formula	symmetry	system	theory	remark	result
gas-phase dissociative electron attachment e⁻ + TaCl3(OiPr)2 → TaCl2(OiPr)2 + Cl⁻	-	-	ωB97M-V//ωB97X-D3(BJ)	not checked against measurements	thermochemical threshold energy at 0 K 0.57 eV
bulk GaF3	R-3c	etch reaction GaF3(s) + PEt3(g) → GaF3(PEt3)(g)	HSE06-D3(BJ)//r2SCAN+rVV10	only r2SCAN+rVV10 has a lab check's verdict	overall reaction energy per atom removed 0.60 eV
bilayer of PtSSe (Se-Pt-S from the bottom) on H-MoTe2 in AbA AcB stacking	-	anion positions in capital letters, lowest plane first, strained to remove the lattice mismatch	optB86b-vdW	not checked against measurements	electrostatic potential step (vacuum above minus below) -803.1 mV
O vacancy near the interface of SiO2 on Si3N4 (model 2)	-	4.2 Å from interface 1 in a-SiO$_{2}$, coordinated by 2 Si	TASK	one site in one model; shallow levels aren't counted	stable charge across the gap of amorphous Si3N4 0.00 e
bare TiN(100)	-	surface Ti atom (bonded to 5 N, and to Cl of the adsorbate; 0.1 Å below the adsorbate-free surface's top heavy atom; one of 2 alike) beside intact adsorbed HfCp2Cl2, coverage 0.86 per nm²	PBEsol ΔSCF on r2SCAN+rVV10 geometries	its lab check passed, but had no case like this; its calibration, in a metal, may not carry over	core-level Ti 2p3/2 binding energy (from the Fermi level, calibrated to one measured line) 454.87 eV
ordinary C–C bond in the vicinity of the interface of SiO$_{2}$ with the polar surfaces of 4H-SiC (model 4)	-	1.1 Å into the 4H-SiC from interface 1, the Si face, (0001), of 4H-SiC against SiO2, total charge 0, reaction: C-C + HCl → C-Cl + H-C	HSE	one path at one site in one model; the climb out of an intermediate well exceeds this barrier; more than one step, with one saddle converged; not checked against measurements	reverse barrier 0.14 eV
reaction Ta((CH3)3CN)(N(CH3)2)2* → Ta((CH3)3CN)(N(CH3)2)* + N(CH3)2* on N-terminated ε-TaN(10-11)	-	-	r2SCAN+rVV10//rev-vdW-DF2	the same calculation in rev-vdW-DF2 missed its lab check	activation barrier from the adsorbed reactant 1.08 eV
amorphous In-Ga-Zn oxide (In:Ga:Zn = 2:1:3)	-	O atom (bonded to 1 In, 1 Ga and 2 Zn; 3.45 Å from the defect) at an O vacancy (charge 0; the missing O was bonded to 2 In and 1 Zn; nearest metals In at 1.7 Å, In at 2.2 Å, Zn at 2.4 Å, In at 3.0 Å and In at 3.1 Å)	r²SCAN	such values missed their lab check; a learned potential made the glass	quadrupole coupling C_Q of ¹⁷O 2.46 MHz; field-gradient asymmetry η 0.71
4H-SiC	P6$_{3}$mc	cadmium substituting for silicon, 4H polytype, charge 0, spin 1, on the hexagonal site of Si, about Cs symmetry, nucleus: Si with 4 C at 1.85 to 1.89 Å, 1.85 Å from the atom with the most spin, mean of 2 alike	DD-PBE0 on HSE06 geometries	rough, as it's sensitive to the k-mesh; the isotropic part lacks core polarization	isotropic ²⁹Si hyperfine coupling a 11.6 MHz; axial ²⁹Si hyperfine coupling b (A∥ = a + 2b) -0.80 MHz
2H-AlN	-	pair made of yttrium substituting for aluminum and yttrium substituting for aluminum, charge -1, spin 1/2, about Cs symmetry, nucleus: Al with 4 N at 1.86 to 1.94 Å, 3.08 Å from the atom with the most spin	r2SCAN on HSE06 geometries	the sign means little, as η is near 1	quadrupole coupling eQVzz/h of ²⁷Al -3.94 MHz
macedonite (PbTiO$_{3}$)	-	lithium at an interstitial site, at the chemical-potential limit giving the lowest formation energy, Δμ(Li) = -2.26 eV (elemental reference)	r2SCAN with HSE06 band edges	a lower state may be missing; not checked against measurements	formation energy with Fermi level at valence band top (charge +1) -0.47 eV; formation energy with Fermi level in mid gap 1.06 eV
beta-Si$_{3}$N$_{4}$	-	sulfur substituting for nitrogen, N 2c site on the threefold axis, charge state -1, free-carrier scattering neglected, defect concentration 1 × 10²⁰ cm⁻³, 300 K, RTA	r2SCAN + T-matrix and Boltzmann transport	this method missed its lab check on dopants that give free carriers; the defect's scattering is probably a little low; this method makes the pure crystal's conductivity far too high	phonon frequency (below which 50% of the heat is carried) 3.2 THz; phonon mean free path (below which 50% of the heat is carried) 470 nm
clean (111)-oriented copper surface	-	one impact of a neutral 5 eV Cl atom, 0° off-normal, 0 K slab, initial line of flight 0.71 and 1.90 Å from two Cu atoms of the top layer, depth z positive into the slab from the outermost host atom	r2SCAN molecular dynamics	one trajectory, not a mean	distance from the projectile to its nearest atom (at 1.3 fs) 3.30 Å; distance from the projectile to its nearest atom (at 11.4 fs) 2.68 Å; distance from the projectile to its nearest atom (at 21 fs) 2.06 Å; distance from the projectile to its nearest atom (at 31.9 fs) 1.60 Å; distance from the projectile to its nearest atom (at 34.1 fs) 1.62 Å; distance from the projectile to its nearest atom (at 53.8 fs) 2.05 Å
cubic InP	F-43m	pair made of a phosphorus-on-indium antisite defect and a phosphorus-on-indium antisite defect, charge 0, C1 symmetry, local vibrational mode: the 10th highest of 15 found about its light atoms, mostly of atoms other than the defect's P and P, in a phonon gap	r²SCAN	its lab check passed, but had no case like this; further local modes may be missing	harmonic wavenumber 260 cm-1
N-vacancy defect near the interface between Si$_{3}$N$_{4}$ and GaN(1-100)	-	1.3 Å from interface 2 in a-Si$_{3}$N$_{4}$, coordinated by 3 Si	HSE	one site in one model; the defect moves or rebonds away from this site; not converged with the cell's size; this method missed its lab check	effective correlation energy U (charge +2) -0.10 eV; effective correlation energy U (charge +1) 2.22 eV
the reaction Co(acac)2* → Co(CH3C(O)CHC(CH2)O)(acac)* + H* on Co/Si-terminated CoSi(100) precovered with 6.4 Cl per nm²	-	1.56 nm² cell, acac: acetylacetonate	RPBE//rev-vdW-DF2	it binds differently on the clean surface	energy of the transition state less that on the clean surface, both relative to the gas 2.20 eV
pristine GaAs(110)	-	surface Ga atom (bonded to 2 As, and to 2 O of the adsorbate; 0.3 Å below the adsorbate-free surface's top heavy atom) beside intact adsorbed RuO4, surface coverage 0.74 nm⁻²	PBEsol ΔSCF on r2SCAN+rVV10 geometries	its lab check passed, but had no case like this; partly dissociated, with a bond stretched by over 18%; a bond of the surface opens	core-level Ga 2p3/2 binding-energy shift (relative to the substrate's own line) -0.06 eV
addition MoO$_{2}$(acac)2(g) + SiH$_{4}$(g) → Mo(SiH$_{3}$O)(acac)2(OH)(g)	-	acac: acetylacetonate	transition-state theory with Eckart tunneling on ωB97M-V//ωB97X-D3(BJ) (ωB97X-V for some structures)	not checked against measurements; needs a change of spin, so may be far slower; may be far slower at low pressure; a path in another spin may be far faster	log10 of the reaction probability per collision (100 °C, singlet path, high-pressure limit) -23.8; log10 of the reaction probability per collision (200 °C, singlet path, high-pressure limit) -19.9; log10 of the reaction probability per collision (300 °C, singlet path, high-pressure limit) -17.3; log10 of the reaction probability per collision (400 °C, singlet path, high-pressure limit) -15.4
splitting of surface-bound SiH$_{2}$Cl$_{2}$ into adsorbed SiHCl$_{2}$ and one hydrogen adatom on the silicon-terminated (110) face of Mo$_{3}$Si precovered with 8.9 chlorine atoms per square nanometer	-	in-plane cell area 1.35 nm²	r2SCAN+rVV10//rev-vdW-DF2	the same calculation in rev-vdW-DF2 missed its lab check on clean surfaces' barriers; the barrier may be too low, as DFT didn't follow the whole path	energy of the transition state relative to the gas-phase reactant 1.64 eV
initially uncovered monoclinic-phase HfO$_{2}$ (-111) facet following adsorption of 5.3 HBr per square nanometre	-	removal of one surface atom as HfBr4(g), surface area of 1.31 nm² per cell	RPBE//r2SCAN+rVV10	not checked against measurements; a rebuilt layer, which a real surface needn't reach; an upper bound	removal energy (at the easiest site found, with any ligands taken from the surface) 2.09 eV
first intermediate in the aqueous hydrolysis of the Si-N bond of SiF$_{3}$-N(SiH$_{3}$)$_{2}$ (a cluster model of silicon nitride)	-	1 further explicit water, in pure water, associative path; at this point: adduct	ωB97M-V/SMD//B3LYP-D4	-	Si-N Wiberg bond order (bond to the leaving group) 0.75; intrinsic atomic orbital charge on the central Si 1.99 e; intrinsic atomic orbital charge on the leaving N -1.33 e; Si-O Wiberg bond order (new bond) 0.53
bare C54-TiSi2(001)	-	C atom (bonded to H and 2 C, and to Ti of the surface; one of 4 alike) of intact adsorbed HfCp(NMe2)3, coverage 0.64 per nm²	PBEsol ΔSCF on r2SCAN+rVV10 geometries	not checked against measurements; the thin slab distorts; the surface is metastable, as it has a lower form; partly dissociated, with a bond stretched by over 18%; at best metastable, as a reacted form is lower	core-level C 1s binding-energy shift (relative to C bonded to H, 2 C and Hf in gaseous HfCp(NMe2)3, after adding the adsorbate-free surface's work function) -1.53 eV
hydroxylated α-cristobalite SiO$_{2}$(101) (single silanols, 4.9 OH/nm²)	-	band of the antisymmetric C-H stretch of CH3 bonded to N (the higher in wavenumber of 2 such; 6 modes per cell) at the reacting site after the step B-O-H* + Hf(NMe2)4 → B-O-Hf(NMe2)3* + HNMe2 (earlier: BCl3 binds at O-H and loses Cl as HCl, then H2O replaces the grafted group's Cl with OH, releasing HCl (twice)), in-plane cell area of 1.6 nm²	rev-vdW-DF2	such values missed their lab check in r2SCAN+rVV10; the product may have lower forms	harmonic wavenumber (intensity-weighted mean) 2974 cm-1
interstitial O near the interface of monoclinic HfO2(001) on amorphous SiO2	-	0.3 Å into the monoclinic HfO2 from interface 2, bonded to 2 Si at charge +2, bonded to 2 Si at charge -2	HSE	one site in one model; the defect moves or rebonds away from this site; its depth differs with its charge; this method missed its lab check	isotropic O-17 hyperfine coupling of the atom with the most spin (charge state +1) -47.6 MHz
RhSi	P2$_{1}$3	B20 structure, shear on the (001) plane in the [010] direction, all other stress components relaxed to zero	GGA-PBEsol	-	true shear stress (at 1.4% shear strain) 1.43 GPa; true shear stress (at 3.5% shear strain) 3.54 GPa; true shear stress (at 7% shear strain) 6.80 GPa; true shear stress (at 10.5% shear strain) 9.44 GPa; true shear stress (at 12.2% shear strain) 10.4 GPa; true shear stress (at 14% shear strain) 11.0 GPa
an extra Ge atom in organosilicate glass (SiCOH) with CH2 as a quarter of its bridges	-	mean over cells' lowest sites	r²SCAN	not checked against measurements; the glass is a bond-switching model	transition level above valence band (+2/+1) 0.95 eV; transition level above valence band (+1/0) 1.44 eV
one Ag atom adsorbed on two epitaxial Ag monolayers constrained to the in-plane lattice of their Ru(0001) substrate	-	-	GGA-PBEsol	the same calculation in r2SCAN+rVV10 missed its lab check on metal adatoms; the adatom is metastable, as it's lower once it enters or rearranges the surface; the added element's arrangement is assumed	adsorption energy from the free atom (negative if bound) -2.290 eV
WSi2	I4/mmm	Zr migration by the vacancy mechanism, on W's site, paired with a vacancy of W, rich limits set by the pure elements or spontaneous vacancies, ignoring other compounds	RPBE on r2SCAN geometries	the same calculation in r2SCAN missed its lab check; may not be converged with the cell's size; an upper bound; diffusion in real samples may be far faster	activation energy of diffusion with equilibrium vacancies (W-rich) 9.21 eV; activation energy of diffusion with equilibrium vacancies (Si-rich) 8.30 eV
bare Ag(111) facet	-	reaction Ti(NMe2)4 → Ti(NMe2)3* + NMe2* (dissociative adsorption), A = 1.15 nm² per surface cell	RPBE//r2SCAN+rVV10	r2SCAN+rVV10 missed its lab check on barriers	activation barrier (from the adsorbed state) 1.37 eV; transition-state energy (relative to the separated reactants) 2.93 eV; reverse barrier 0.44 eV; overall barrier (largest rise from any state to a later one) 2.93 eV
diamond cubic Si	-	pair made of a bismuth substitutional and a selenium substitutional, ground-state structure at each charge state q	HSE	-	lowest principal value of the elastic dipole (positive if it expands the crystal) (charge 0) 8.2 eV; middle principal value of the elastic dipole (positive if it expands the crystal) (charge 0) 8.2 eV; highest principal value of the elastic dipole (positive if it expands the crystal) (charge 0) 15.1 eV
zinc blende GaSb	F-43m	pair made of silicon substituting for antimony and a vacancy on the antimony sublattice, charge 0, C1 symmetry, local vibrational mode: the 2nd highest of 3	RPBE at r2SCAN's lattice	-	harmonic wavenumber (64-site cell, one k-point) 367 cm-1
BN	F-43m	H on N's site, neutral, H relaxed off the site, 1e20 defects/cm³	r2SCAN + T-matrix and Boltzmann transport	this method missed its lab check	lattice thermal conductivity at 300 K (free paths limited by boundaries to 20 nm) 50.5 W/(m K); lattice thermal conductivity at 300 K (free paths limited by boundaries to 100 nm) 107 W/(m K); lattice thermal conductivity at 300 K (free paths limited by boundaries to 1000 nm) 172 W/(m K)